Simulation summary

crystal, space group, measured, functional, density [g/cm³], mean distance to the nearest neighbour [Å], lattice constant a [Å], lattice constant b [Å], lattice constant c [Å], mean distance from the Se site to its first shell of neighbours [Å]
Al₂Se₃, No. 44, "Al2Se3 (defect wurtzite, P63mc): density = 3.91 g/cm³", HSE06 hybrid DFT, 3.803, 2.361, 3.846, 11.66, 5.665, 2.404